At the transition-state theory on optB88-vdW//r2SCAN+rVV10 (no better than guessing on published processes) level, the initial uptake of Mo(C6H6)2 after the inhibitor (dimethylamino)trimethylsilane (100 Pa; a full layer wherever it stays) on pristine Mo(110) compared to a-SiO2 with a surface OH density of 4.1 per nm² (under 10 Pa of precursor) (remark: r2SCAN+rVV10 missed its lab check on sticking probabilities; first steps on ideal surfaces, not a film's selectivity; one patch of a glass that a learned potential made; the limits are for a further step that takes 1 s or no time; the slab has a lower form; this approach missed its lab check on selectivity; uptake on Mo(110) is rough; uptake on SiO2 is rough) shows a lower limit of log10 of the uptake-rate ratio Mo(110)/SiO2 at 250 °C of 21.3 and an upper bound of log_10(r_Mo(110)/r_SiO2), r = uptake rate, at 250 °C of 23.5.